First-principles data

calcite-type chromium borate was studied in DFT-HSE06, where its maximum on-site magnetic moment equals 2.49 μB, its volume magnetization μ<sub>0M</sub> equals 0.00 T and its ferromagnetic stabilization energy relative to the lowest competing magnetic order equals -2 meV per magnetic atom. Within DFT-r2SCAN, EuB<sub>2</sub>O<sub>3</sub>F<sub>2</sub> in P2<sub>1</sub> (remark: the magnetic order is undecided) is found to have a maximum on-site magnetic moment of 6.78 μB, a volume magnetization μ<sub>0M</sub> of 0.87 T and a ferromagnetic stabilization energy relative to the lowest competing magnetic order of 0.0 meV per magnetic atom.